Relaxed structures from a DFT study of O on C's site at the perfect 60° dislocation in C (Fd-3m)

They can include metastable forms and reference structures, such as a clean host or a free molecule. Learned potentials proposed many of the starting structures, and made any amorphous part.

The defect in the dipole's cell (C575O), relaxed in r2SCAN:
576
Lattice="12.0139 -12.4428 -0.6618 14.2418 12.4428 0.4701 0 0 10.0687" pbc="T T T"
C 15.672 -0.235 -0.066
C 17.027 0.326 -0.084
C 12.979 -10.636 0.021
C 14.508 -10.131 0.041
C 10.179 -2.405 0.028
C 14.497 -2.344 0.02
C 11.556 -1.853 -0.01
C 15.925 -1.791 0.021
C 10.146 -10.098 0.056
C 10.249 -8.558 0.095
C 14.614 -8.581 0.074
C 16.134 -8.087 0.108
C 11.708 -8.047 0.079
C 11.743 -6.505 0.089
C 16.152 -6.504 0.114
C 8.884 -6.01 0.144
C 13.196 -5.984 0.08
C 8.872 -4.509 0.129
C 13.163 -4.432 0.064
C 17.618 -4.363 0.137
C 10.268 -3.951 0.079
C 14.605 -3.901 0.063
C 7.424 -2.122 0.139
C 7.451 -6.493 0.216
C 17.645 -5.974 0.155
C 19.121 -3.784 0.185
C 19.058 -2.159 0.162
C 7.208 -0.683 0.196
C 6.019 -4.044 0.321
C 20.823 -1.668 0.313
C 4.588 -4.472 0.386
C 6.044 -2.588 0.356
C 25.499 -0.249 0.425
C 21.179 -0.126 0.37
C 22.69 0.308 0.434
C 3.334 -1.863 0.518
C 22.929 1.861 0.541
C 3.573 -0.311 0.628
C 0.762 0.264 0.632
C 5.085 0.119 0.693
C 20.217 2.579 0.702
C 20.241 4.036 0.733
C 21.674 4.465 0.667
C 5.441 1.66 0.754
C 18.822 6.483 0.826
C 19.054 0.671 0.866
C 7.202 2.147 0.906
C 18.837 2.11 0.92
C 7.141 3.773 0.886
C 8.644 4.351 0.936
C 17.394 4.494 0.922
C 8.621 5.962 0.921
C 17.403 6.002 0.891
C 10.335 1.776 1.047
C 11.763 2.328 1.05
C 16.086 2.379 1.026
C 11.657 3.887 1.008
C 16 3.913 0.967
C 13.099 4.419 1.008
C 13.081 5.971 1
C 10.118 6.493 0.964
C 14.533 6.495 0.952
C 14.56 8.045 0.984
C 10.134 8.077 0.966
C 11.657 8.571 1
C 16.013 8.558 0.961
C 11.757 10.129 1.026
C 16.117 10.103 1.002
C 13.282 10.653 1.034
C 9.235 -0.343 1.146
C 10.588 0.219 1.133
C 14.704 1.836 1.074
C 13.518 -0.268 1.182
C 17.866 -0.118 1.207
C 14.91 0.277 1.166
C 10.811 -10.623 1.292
C 12.301 -10.112 1.293
C 12.411 -8.566 1.326
C 13.899 -8.055 1.333
C 13.929 -6.5 1.342
C 10.998 -4.454 1.338
C 15.372 -4.409 1.341
C 12.416 -3.919 1.314
C 12.313 -2.365 1.268
C 16.741 -2.285 1.322
C 9.448 -1.922 1.284
C 13.719 -1.828 1.254
C 18.223 -1.669 1.344
C 9.558 -8.034 1.375
C 9.591 -6.515 1.388
C 18.395 -6.506 1.44
C 11.024 -5.993 1.355
C 15.407 -5.981 1.358
C 8.166 -4.052 1.415
C 16.841 -3.857 1.363
C 8.13 -2.585 1.358
C 6.73 -6.005 1.518
C 6.736 -4.529 1.53
C 19.88 -4.322 1.477
C 21.413 -3.825 1.549
C 21.491 -2.251 1.579
C 23.089 -1.775 1.629
C 20.501 0.522 1.585
C 3.891 -3.939 1.683
C 3.964 -2.42 1.735
C 5.367 -2.011 1.698
C 23.329 -0.231 1.68
C 24.845 0.275 1.7
C 22.278 2.412 1.836
C 7.133 -0.625 1.897
C 5.665 -0.496 1.933
C 1.423 -0.263 1.881
C 2.947 0.234 1.908
C 20.851 1.996 1.869
C 22.359 3.932 1.887
C 3.177 1.772 1.959
C 4.773 2.241 2.009
C 4.852 3.815 2.041
C 19.524 4.51 2.049
C 15.362 5.904 2
C 6.383 4.309 2.111
C 19.525 5.989 2.057
C 8.038 1.678 2.228
C 18.164 2.489 2.235
C 9.421 3.847 2.224
C 18.11 4.003 2.173
C 15.27 4.438 2.218
C 10.868 5.967 2.244
C 7.868 6.493 2.15
C 16.678 6.51 2.158
C 16.695 8.034 2.193
C 8.342 0.146 2.303
C 12.539 1.81 2.334
C 16.831 1.893 2.303
C 9.519 2.277 2.263
C 13.945 2.351 2.317
C 13.842 3.909 2.27
C 10.89 4.393 2.251
C 12.367 6.486 2.271
C 12.383 8.047 2.266
C 13.862 8.586 2.252
C 13.959 10.14 2.274
C 15.459 10.639 2.284
C 11.349 -0.294 2.426
C 12.739 0.25 2.411
C 17.113 0.35 2.444
C 12.978 -10.636 2.54
C 14.501 -2.34 2.537
C 11.556 -1.855 2.512
C 15.935 -1.787 2.541
C 15.718 -0.233 2.463
C 10.144 -10.098 2.569
C 14.506 -10.13 2.558
C 10.248 -8.558 2.611
C 14.614 -8.58 2.591
C 16.134 -8.086 2.625
C 11.708 -8.048 2.595
C 11.744 -6.505 2.606
C 16.152 -6.503 2.63
C 13.196 -5.984 2.597
C 13.164 -4.431 2.581
C 10.269 -3.953 2.602
C 14.607 -3.899 2.58
C 10.18 -2.407 2.55
C 7.385 -2.044 2.57
C 7.448 -6.499 2.737
C 8.884 -6.016 2.671
C 17.645 -5.973 2.671
C 8.872 -4.517 2.656
C 17.617 -4.363 2.653
C 19.119 -3.783 2.698
C 19.063 -2.152 2.678
C 6.018 -4.027 2.834
C 20.789 -1.669 2.824
C 4.582 -4.463 2.903
C 6.039 -2.552 2.858
C 25.503 -0.251 2.946
C 21.078 -0.126 2.867
C 22.665 0.315 2.935
C 3.35 -1.847 3.042
C 22.921 1.862 3.052
C 3.606 -0.31 3.163
C 5.187 0.123 3.231
C 0.76 0.262 3.151
C 20.218 2.543 3.235
C 21.67 4.456 3.187
C 5.476 1.663 3.277
C 20.236 4.017 3.257
C 7.197 2.14 3.424
C 7.143 3.772 3.406
C 17.379 4.508 3.435
C 8.616 5.962 3.435
C 17.354 6.006 3.41
C 18.798 6.491 3.352
C 18.873 2.032 3.525
C 16.076 2.394 3.546
C 11.639 3.863 3.529
C 15.985 3.945 3.492
C 8.643 4.349 3.453
C 13.071 4.38 3.537
C 10.109 6.492 3.481
C 10.131 8.077 3.481
C 14.582 8.322 3.501
C 11.653 8.573 3.514
C 16.02 8.595 3.477
C 11.759 10.129 3.543
C 16.141 10.133 3.524
C 10.539 0.213 3.639
C 10.32 1.765 3.563
C 14.701 1.838 3.589
C 11.75 2.312 3.568
C 13.009 5.899 3.585
C 13.282 10.649 3.559
C 9.145 -0.367 3.655
C 13.52 -0.267 3.691
C 14.91 0.277 3.675
O 14.354 6.307 3.721
C 10.808 -10.623 3.809
C 12.3 -10.112 3.81
C 12.41 -8.566 3.844
C 12.418 -3.92 3.831
C 12.315 -2.366 3.785
C 16.74 -2.293 3.84
C 9.427 -1.91 3.792
C 13.72 -1.828 3.769
C 17.918 -0.161 3.796
C 13.899 -8.055 3.85
C 9.562 -8.034 3.893
C 9.594 -6.519 3.906
C 13.929 -6.5 3.859
C 11.026 -5.993 3.872
C 15.406 -5.982 3.875
C 11.001 -4.455 3.855
C 15.371 -4.411 3.858
C 8.146 -4.015 3.917
C 16.839 -3.86 3.881
C 8.093 -2.502 3.859
C 18.222 -1.691 3.873
C 18.394 -6.504 3.957
C 6.727 -5.999 4.029
C 6.731 -4.52 4.041
C 19.879 -4.319 3.994
C 21.411 -3.823 4.063
C 21.491 -2.247 4.092
C 23.087 -1.773 4.141
C 3.891 -3.94 4.202
C 5.408 -2.005 4.226
C 23.318 -0.23 4.189
C 24.841 0.276 4.215
C 20.597 0.489 4.163
C 19.128 0.613 4.2
C 3.98 -2.415 4.258
C 1.419 -0.263 4.398
C 2.937 0.233 4.419
C 20.894 2.004 4.394
C 22.299 2.418 4.358
C 22.366 3.935 4.405
C 5.76 -0.531 4.513
C 3.175 1.773 4.472
C 4.774 2.244 4.523
C 4.852 3.816 4.557
C 6.382 4.311 4.628
C 19.517 4.52 4.561
C 19.519 5.996 4.569
C 18.126 2.574 4.736
C 9.414 3.84 4.744
C 18.087 4.042 4.676
C 7.865 6.495 4.667
C 16.617 6.51 4.678
C 16.683 8.035 4.711
C 8.036 1.654 4.758
C 16.81 1.907 4.812
C 9.515 2.266 4.782
C 13.941 2.338 4.838
C 13.832 3.882 4.8
C 10.878 4.387 4.77
C 15.251 4.413 4.778
C 15.181 5.93 4.809
C 10.834 5.966 4.763
C 12.297 6.476 4.792
C 12.366 8.047 4.766
C 13.857 8.592 4.771
C 13.954 10.14 4.821
C 15.454 10.638 4.806
C 11.347 -0.297 4.936
C 8.394 0.102 4.892
C 12.739 0.247 4.921
C 12.535 1.803 4.852
C 11.555 -1.855 5.025
C 15.671 -0.234 4.968
C 17.024 0.329 4.952
C 12.979 -10.636 5.058
C 10.146 -10.098 5.091
C 14.508 -10.131 5.076
C 10.249 -8.558 5.13
C 14.614 -8.581 5.109
C 16.134 -8.087 5.142
C 11.708 -8.048 5.113
C 11.744 -6.505 5.123
C 16.152 -6.504 5.148
C 13.196 -5.984 5.114
C 13.163 -4.432 5.098
C 10.268 -3.951 5.113
C 14.605 -3.901 5.098
C 10.178 -2.406 5.063
C 14.497 -2.344 5.054
C 15.925 -1.791 5.056
C 7.448 -6.493 5.25
C 8.882 -6.01 5.178
C 17.644 -5.974 5.189
C 8.87 -4.509 5.163
C 17.617 -4.363 5.171
C 19.12 -3.783 5.218
C 19.058 -2.159 5.196
C 7.422 -2.124 5.174
C 7.206 -0.685 5.232
C 20.822 -1.667 5.347
C 4.578 -4.473 5.421
C 6.014 -4.047 5.355
C 6.041 -2.59 5.391
C 21.178 -0.125 5.404
C 25.499 -0.249 5.468
C 22.69 0.309 5.468
C 3.331 -1.864 5.554
C 22.929 1.861 5.576
C 3.572 -0.311 5.664
C 5.083 0.118 5.728
C 0.762 0.263 5.671
C 20.216 2.58 5.736
C 21.672 4.465 5.7
C 5.441 1.66 5.789
C 20.238 4.036 5.768
C 19.053 0.672 5.899
C 7.2 2.145 5.941
C 7.139 3.772 5.921
C 17.349 6 5.935
C 18.792 6.484 5.865
C 18.835 2.111 5.954
C 11.648 3.881 6.047
C 15.988 3.922 6.025
C 8.639 4.349 5.971
C 17.379 4.496 5.961
C 8.61 5.962 5.955
C 13.047 5.966 6.045
C 10.097 6.492 6
C 14.5 6.49 6.039
C 14.551 8.045 6.015
C 10.126 8.078 5.997
C 11.65 8.575 6.028
C 16.006 8.556 5.997
C 16.113 10.101 6.039
C 10.332 1.773 6.083
C 14.702 1.831 6.113
C 11.758 2.324 6.086
C 16.08 2.382 6.073
C 13.087 4.409 6.05
C 11.754 10.131 6.06
C 13.281 10.654 6.083
C 9.234 -0.345 6.181
C 13.517 -0.27 6.218
C 17.865 -0.118 6.242
C 10.587 0.216 6.168
C 14.91 0.275 6.202
C 10.811 -10.622 6.328
C 12.301 -10.111 6.328
C 12.416 -3.92 6.348
C 12.313 -2.366 6.303
C 9.447 -1.923 6.318
C 13.719 -1.828 6.288
C 12.41 -8.566 6.361
C 13.899 -8.055 6.368
C 9.558 -8.034 6.409
C 9.591 -6.515 6.421
C 13.929 -6.5 6.376
C 11.024 -5.993 6.388
C 15.407 -5.981 6.392
C 10.998 -4.454 6.372
C 15.372 -4.409 6.375
C 8.165 -4.053 6.448
C 16.841 -3.857 6.398
C 8.13 -2.586 6.392
C 16.741 -2.285 6.356
C 18.222 -1.669 6.378
C 18.393 -6.505 6.476
C 6.727 -6.005 6.548
C 19.878 -4.321 6.512
C 6.734 -4.53 6.562
C 21.41 -3.824 6.583
C 21.489 -2.25 6.614
C 20.501 0.523 6.619
C 3.89 -3.942 6.719
C 5.364 -2.013 6.734
C 23.087 -1.775 6.664
C 23.328 -0.231 6.715
C 24.844 0.275 6.738
C 3.96 -2.424 6.77
C 7.131 -0.625 6.931
C 1.42 -0.269 6.919
C 2.944 0.229 6.944
C 20.851 1.996 6.903
C 22.278 2.412 6.87
C 22.358 3.932 6.92
C 5.663 -0.498 6.968
C 3.176 1.77 6.995
C 4.771 2.239 7.044
C 4.851 3.814 7.076
C 6.381 4.308 7.146
C 19.522 4.51 7.082
C 19.519 5.989 7.088
C 18.108 4.003 7.207
C 7.863 6.493 7.186
C 16.656 6.511 7.217
C 16.693 8.029 7.232
C 8.341 0.146 7.338
C 8.037 1.678 7.264
C 16.831 1.889 7.339
C 9.518 2.278 7.299
C 18.163 2.488 7.269
C 9.418 3.846 7.26
C 13.838 3.901 7.31
C 10.885 4.396 7.286
C 15.254 4.437 7.28
C 10.848 5.97 7.272
C 15.226 5.982 7.268
C 12.323 6.489 7.291
C 12.361 8.049 7.288
C 13.849 8.565 7.287
C 13.961 10.116 7.323
C 15.452 10.626 7.322
C 12.738 0.249 7.446
C 12.537 1.809 7.37
C 13.942 2.347 7.354
C 11.556 -1.855 7.547
C 11.349 -0.294 7.461
C 15.718 -0.234 7.497
C 17.114 0.348 7.479
C 12.977 -10.637 7.574
C 10.143 -10.097 7.603
C 14.505 -10.131 7.593
C 10.247 -8.557 7.645
C 14.613 -8.58 7.626
C 11.708 -8.047 7.629
C 11.743 -6.505 7.64
C 13.196 -5.984 7.631
C 13.164 -4.431 7.615
C 10.269 -3.953 7.635
C 14.607 -3.899 7.615
C 10.18 -2.407 7.584
C 14.501 -2.34 7.572
C 7.386 -2.044 7.603
C 15.935 -1.788 7.575
C 16.133 -8.086 7.659
C 16.152 -6.504 7.665
C 8.884 -6.016 7.703
C 17.644 -5.974 7.707
C 8.872 -4.517 7.69
C 17.617 -4.363 7.688
C 19.119 -3.783 7.733
C 19.063 -2.153 7.713
C 7.449 -6.499 7.768
C 4.587 -4.464 7.936
C 6.02 -4.027 7.867
C 6.04 -2.552 7.892
C 20.788 -1.67 7.859
C 21.078 -0.127 7.901
C 25.503 -0.256 7.981
C 22.664 0.315 7.969
C 3.339 -1.866 8.077
C 22.921 1.862 8.086
C 3.597 -0.319 8.197
C 0.758 0.26 8.186
C 21.671 4.455 8.219
C 5.184 0.119 8.265
C 5.473 1.661 8.311
C 20.219 2.541 8.268
C 20.238 4.016 8.289
C 7.142 3.772 8.441
C 17.375 6.006 8.448
C 18.81 6.49 8.382
C 7.197 2.14 8.459
C 15.99 3.936 8.527
C 8.643 4.35 8.489
C 17.385 4.506 8.468
C 8.616 5.962 8.472
C 13.062 5.973 8.547
C 10.108 6.493 8.515
C 14.515 6.497 8.519
C 14.551 8.045 8.534
C 10.129 8.077 8.516
C 11.649 8.574 8.548
C 16.011 8.556 8.515
C 10.324 1.772 8.597
C 14.703 1.836 8.623
C 18.875 2.03 8.557
C 11.758 2.324 8.602
C 16.079 2.388 8.58
C 11.652 3.885 8.562
C 13.093 4.417 8.561
C 11.757 10.127 8.577
C 16.116 10.099 8.56
C 13.284 10.638 8.593
C 9.147 -0.364 8.689
C 13.52 -0.267 8.726
C 10.542 0.217 8.673
C 14.91 0.276 8.71
C 10.807 -10.622 8.841
C 12.299 -10.111 8.843
C 12.315 -2.366 8.819
C 9.429 -1.908 8.826
C 13.72 -1.828 8.804
C 17.92 -0.164 8.83
C 12.409 -8.566 8.878
C 13.898 -8.055 8.885
C 9.562 -8.034 8.927
C 9.594 -6.519 8.94
C 13.929 -6.5 8.893
C 11.025 -5.993 8.906
C 15.406 -5.982 8.909
C 11.001 -4.455 8.889
C 15.371 -4.411 8.893
C 12.418 -3.92 8.866
C 16.839 -3.861 8.916
C 8.095 -2.501 8.893
C 16.74 -2.294 8.874
C 18.222 -1.693 8.907
C 18.395 -6.504 8.993
C 19.88 -4.319 9.029
C 8.148 -4.014 8.951
C 6.735 -5.999 9.06
C 6.735 -4.52 9.074
C 21.413 -3.824 9.099
C 21.491 -2.247 9.127
C 3.902 -3.938 9.237
C 23.087 -1.776 9.175
C 23.318 -0.231 9.223
C 24.841 0.276 9.246
C 20.598 0.488 9.198
C 19.129 0.61 9.233
C 3.983 -2.417 9.291
C 5.41 -2.004 9.259
C 1.417 -0.268 9.429
C 20.895 2.004 9.429
C 22.299 2.418 9.392
C 22.366 3.935 9.439
C 5.761 -0.531 9.546
C 2.934 0.229 9.452
C 3.174 1.771 9.505
C 4.773 2.243 9.557
C 4.851 3.816 9.591
C 19.524 4.518 9.592
C 19.535 5.995 9.6
C 18.096 4.038 9.707
C 6.383 4.311 9.663
C 15.237 5.986 9.747
C 7.868 6.495 9.703
C 16.673 6.509 9.727
C 16.703 8.031 9.748
C 8.038 1.656 9.792
C 16.815 1.9 9.843
C 9.519 2.271 9.816
C 18.131 2.57 9.768
C 9.42 3.844 9.777
C 13.844 3.904 9.822
C 10.889 4.396 9.802
C 15.262 4.437 9.785
C 10.858 5.97 9.788
C 12.336 6.49 9.807
C 12.367 8.048 9.807
C 13.853 8.564 9.808
C 13.961 10.115 9.838
C 15.45 10.627 9.837
C 8.396 0.105 9.926
C 12.54 1.812 9.884
C 13.946 2.349 9.868
C 11.349 -0.294 9.97
C 12.741 0.252 9.954
